Simulation summary

We ran r²SCAN+rVV10 on rescaled rev-vdW-DF2 geometries on P absorbed interstitially just under the Si-terminated (112) surface of MoSi$_2$ (tetragonal) (1.2 P/nm², most stable site at a depth of 2.15–4.3 Å) (remark: the same calculation in rev-vdW-DF2 missed its lab check on pure metals; metastable, as a structure with a displaced host atom lies over 1 eV lower) and found that its ΔE$_{abs}$ for PH$_3$(g) → P(abs) + 3/2 H$_2$(g) (negative if exothermic) is 5.44 eV and its relative energy (on-surface phosphorus taken as zero) is 6.42 eV.

We ran BEEF-vdW on rescaled rev-vdW-DF2 geometries on atomic sulfur incorporated interstitially just below the (111)-oriented Rh surface (1.8 sulfur atoms per nm², in the most stable of the sites lying up to 2.15 Å under the surface) (remark: the same calculation in rev-vdW-DF2 missed its lab check on pure metals; a host atom moved far off its site) and found that its E$_{abs}$(S) relative to gas-phase H$_2$S minus H$_2$ (negative = energetically favorable) is 0.09 eV and its relative energy (on-surface sulfur taken as zero) is 2.23 eV.